Simulation summary

With HSE06-D3(BJ)//r²SCAN+rVV10, we obtain for the etch step (*Ge)2GeI2 + I(g) → (*Ge)GeI3 + *Ge• (I• breaking the Ge-Ge back bond; once the site has reacted with 1 HI) on Ge(111) with a full layer of H, one on each top Ge atom (1.25 nm² surface cell) (remark: not checked against measurements; its electronic state is in doubt; without the halogen atom's spin-orbit coupling) an E(product) − E(separated reactants) of -0.58 eV.

With rev-vdW-DF2, we obtain for the reaction TaCl* → Ta* + Cl* on Al-terminated Al3Ta(110) precovered with 17.2 Al per nm² (1.4 nm² cell) (remark: this method puts whole depositions too far uphill; the surface itself rearranges; an adsorbed state may be short-lived) a ΔE of reaction with adsorbates at infinite separation of 1.25 eV.